Simulation summary

Crystal	Case	Theory	Remark	Desorption energy of the etching product [eV]
Cl-terminated (1̄11) surface of monoclinic HfO₂ with 9.2 Cl atoms per nm²	reaction Hf(NMe3)* + 4 Cl* → Hf vacancy + HfCl4(NMe3)(g) at a top Hf atom (originally bonded to 4 O and 3 Cl), 1.31 nm² supercell	RPBE//r2SCAN+rVV10	not checked against measurements; includes the strain of a crowded layer; may include a rearrangement of the surface	-0.16
F-terminated wurtzite ZnO(101̄0) with 11.9 F/nm²	reaction ZnH2* → Zn vacancy + ZnH2(g) at a top Zn atom (originally bonded to 4 F and 1 O), 1.34 nm² supercell	RPBE//r2SCAN+rVV10	not checked against measurements; a state may be metastable; the surface is metastable, as it has a lower form	1.13